Calculated properties

## orthorhombic Ti3SiO4 in Imm2, #44
SevenNet-l3i5 (machine-learned potential) results
volume: 11 Å³ per atom

## trigonal InGaPSb in P3m1, #156, ε_biax = -1% in the (0001) plane
DFT-PBE results
volume: 28 Å³ per atom

## MnAuCoNi5 in Pmmm
DFT-PBEsol results
volume: 11 Å³ per atom

## trigonal WSTe in P-3m1, #164, ε_biax = -2.25% in the (0001) plane
SevenNet-0+D3(BJ) (machine-learned potential) results
volume: 20 Å³ per atom